Q: What does r²SCAN give for Mg₅ZnSn in P4/mmm?
A: The interband ε2 (0.5 eV) is 40, the interband ε2 (0.75 eV) is 31, the interband ε2 (1 eV) is 29, the interband ε2 (1.25 eV) is 29, the interband ε2 (1.5 eV) is 43 and the interband ε2 (2 eV) is 40.

Task: estimate the r²SCAN result for Sr₃Ni₃Ga₈ in Immm.
Answer: interband ε2 (3 eV) 14 and interband ε2 (5 eV) 6.3

Task: estimate the r²SCAN result for MnCoNiZn in F4̄3m.
Answer: interband ε2 (3 eV) 20 and interband ε2 (5 eV) 6.1

Q: What does r²SCAN give for ScCoIrB2 in I-4m2?
A: The interband ε2 (3 eV) is 15 and the interband ε2 (5 eV) is 8.5.

Q: What does r2SCAN+rVV10 give for Y₄SbAs₂P in P2/m?
A: The interband ε2 (3 eV) is 8.6 and the interband ε2 (5 eV) is 9.0.

Q: What does r²SCAN give for NbRu₆Al₅ in Cmmm?
A: The interband ε2 (0.5 eV) is 59, the interband ε2 (0.75 eV) is 28, the interband ε2 (1 eV) is 16, the interband ε2 (1.25 eV) is 9.6, the interband ε2 (1.5 eV) is 8.0 and the interband ε2 (2 eV) is 8.8.

Task: estimate the r²SCAN result for Y₂Pd₃AgSn₄ in P4̄m2.
Answer: interband ε2 (0.5 eV) 33, interband ε2 (0.75 eV) 33, interband ε2 (1 eV) 25, interband ε2 (1.25 eV) 19, interband ε2 (1.5 eV) 17 and interband ε2 (2 eV) 12

Q: What does r²SCAN give for Ba2Ir2Sn2B in C2/m?
A: The interband ε2 (0.5 eV) is 14, the interband ε2 (0.75 eV) is 21, the interband ε2 (1 eV) is 24, the interband ε2 (1.25 eV) is 21, the interband ε2 (1.5 eV) is 15 and the interband ε2 (2 eV) is 9.9.

Q: What does r²SCAN give for Nb₅Rh₆Pd in Immm?
A: The interband ε2 (0.5 eV) is 112, the interband ε2 (0.75 eV) is 90, the interband ε2 (1 eV) is 63, the interband ε2 (1.25 eV) is 48, the interband ε2 (1.5 eV) is 43 and the interband ε2 (2 eV) is 33.

Q: What does r²SCAN give for Rh₅AuIn₄ in P4/mmm?
A: The interband ε2 (3 eV) is 11 and the interband ε2 (5 eV) is 8.4.

Task: estimate the r²SCAN result for MoNiPt₂ in Pmmm.
Answer: interband ε2 (3 eV) 20 and interband ε2 (5 eV) 8.6

Task: estimate the r²SCAN result for Sc₃Ni₂₀P₆ in Fm3̄m.
Answer: interband ε2 (3 eV) 13 and interband ε2 (5 eV) 7.3